With PET-OMat-S (machine-learned potential), we obtain for HgCdSTe (P2) a compression modulus of 28 GPa.
Calculations on KTiPBr2 (P-6m2) with GGA-PBEsol yield a compression modulus of 41 GPa.
With r²SCAN, we obtain for Cd4SeTe3 (I-42m) a unit cell dimension a of 6.455 Å, a cell length c of 12.89 Å, a theoretical density of 5.636 g/cm^3 and an average nearest-neighbour interatomic distance of 2.738 Å.
With GGA-PBEsol, we obtain for Pt2Co3Fe5 (P4/mmm) ((001) in-plane biaxial strain of -3%) an electronic density of states near the Fermi level (within about 0.2 eV) of 0.830 states/eV per atom, a spin polarization around the Fermi energy of -53.03 %, a largest single-site spin moment (m_max) of 2.790 Bohr magnetons and a mean in-plane stress σ∥ (positive = tensile) of -6.110 GPa.
Calculations on Ga4TeSeS2 (Fmm2) (-1.5% uniaxial strain along [001]) with r²SCAN yield a longest S–X distance (X = first-shell neighbor) of 2.305 Å and an average Poisson strain of 0.218 %.
Calculations on Mn2Mo4C (Fd-3m) with GGA-PBE yield a unit cell dimension a of 11.36 Å.
With r²SCAN, we obtain for Mg2GeSiN4 (Pc) a wavenumber of the lowest-lying optical phonon at the Brillouin zone centre (negative if imaginary) of 176.5 cm-1, a direction-averaged optical dielectric constant of 4.343 and a directionally averaged long-wavelength refractive index of 2.084.
With GGA-PBEsol, we obtain for K5CuSb2 (R-3m) (+2.4% biaxial strain in the (0001) plane, other dimensions held) (remark: doubtful) a direction-averaged optical dielectric constant of 6.926 and a directionally averaged long-wavelength refractive index of 2.632.
With vdW-DF-cx, we obtain for In (Im-3m) a compression modulus of 38 GPa. As measured, In (I4/mmm) has a bulk modulus of 39.23 GPa (298 K).
With DFT-LDA, we obtain for Cu4PtNi2Al (R-3m) (at 12 GPa) an electronic density of states near the Fermi level (within about 0.2 eV) of 0.481 states/eV per atom.
With RPBE, we obtain for a two-dimensional structure of V2GeO2 a magnetization M of 0.7 μB per atom.
Calculations on rocksalt lutetium bismuthide (Fm-3m) (+1.6% strain along the [111] axis, no transverse cell relaxation) with MACE-MPA-0 (machine-learned potential) yield a wavenumber of the lowest-lying optical phonon at the Brillouin zone centre (negative if imaginary) of 108.5 cm-1.
Calculations on Ni4SiGe3 (Pm) with GGA-PBEsol yield a d_min(Si–first shell) of 2.259 Å and a longest Si–X distance (X = first-shell neighbor) of 2.427 Å.
With r²SCAN, we obtain for SnSi11 (Cm) (at 8 GPa) a unit cell dimension a of 10.58 Å, a lattice parameter b of 3.777 Å, a cell length c of 12.64 Å, a theoretical density of 2.812 g/cm^3, an average nearest-neighbour interatomic distance of 2.293 Å and a d_min(Sn–first shell) of 2.463 Å.
With GGA-PBE, we obtain for VCrSe4 (Imma) (P = 0.5 GPa) a cell volume per atom of 21 A^3/atom.
Calculations on SiSnO4 (P-4m2) with GGA-PBEsol yield a wavenumber of the lowest-lying optical phonon at the Brillouin zone centre (negative if imaginary) of 88.11 cm-1, a direction-averaged optical dielectric constant of 4.681 and a directionally averaged long-wavelength refractive index of 2.164.